Calculated properties

| formula | system | method | remark | overall mean magnitude of the ¹⁷O NMR quadrupolar coupling C_Q [MHz] | average absolute nuclear quadrupole coupling constant (C_Q) of ¹⁷O for the 71 sites with 3-fold metal coordination [MHz] | average absolute nuclear quadrupole coupling constant (C_Q) of ¹⁷O for the 25 sites with 4-fold metal coordination [MHz] |
|---|---|---|---|---|---|---|
| InGaZnO₄ (amorphous, low density, 4.75 g/cm³) | 96 O atoms, defect-free, quenched sample 1 | DFT (r2SCAN) | such values missed their lab check; a learned potential made the glass | 4.27 | 4.77 | 2.85 |